Formula; Space group; Theory; Absorption cross section per particle volume (C_abs/V) for a small sphere immersed in water, 400 to 700 nm [μm²/μm³]; Absorption cross section per particle volume (C_abs/V) for a small sphere immersed in water, 700 to 1350 nm [μm²/μm³]
AgAu2Mg2; P4/mbm; r2SCAN; 16; 1.9
CsCl-type RhY; -; r2SCAN; 24; 6.0